Q: What does PBEsol on HSE06 geometries give for a vacancy on the Si sublattice (V_Si) in hafnon (hafnium silicate) (charge +2, spin 2, about Cs symmetry, nucleus: O with 1 O at 1.32 Å and 1 Hf at 2.27 Å, 6.44 Å from the atom with the most spin) (remark: a lower, rearranged state exists; the state is in doubt; the sign means little, as η is near 1)?
A: The ¹⁷O quadrupole coupling constant is 12.7 MHz.